When the reaction IrH(PF3)* → Ir(PF3)* + H* on Al/Ir-terminated IrAl(110) is calculated with rev-vdW-DF2, the Ir-H separation at the saddle point for the dissociating bond is 2.75 Å, the TS imaginary mode frequency with a frozen slab (absolute value) is 419 cm-1, the Bader charge on the adsorbate in the transition state (net) is -1.20 e and the ZPE(TS) − ZPE(reactant state) is -0.07 eV.
When an adlayer of atomic F on Si-terminated C54-TiSi2(111) (1.36 nm² cell) is calculated with r²SCAN+rVV10//rev-vdW-DF2 (remark: not checked against measurements), the average formation energy per adsorbate with respect to F2 gas, 0.7 adsorbates/nm² is -3.99 eV.
We ran rev-vdW-DF2 on Mo(C2H5)I3* → Mo(C2H4)I3* + H* on Mo(110) and found that its C-H separation at the saddle point for the dissociating bond is 1.40 Å, its TS imaginary mode frequency with a frozen slab (absolute value) is 697 cm-1, its Bader charge on the adsorbate in the transition state (net) is -1.57 e and its ZPE(TS) − ZPE(reactant state) is -0.21 eV.
When monoclinic Hf0.5Zr0.5O2 (P21/c) (clamped to the polar phase's (001) plane at +1% biaxial strain, in its own lowest orientation, one quasi-random Hf16Zr16O64 cell) is calculated with r²SCAN+rVV10 (remark: not checked against measurements), the theoretical band gap is 4.34 eV.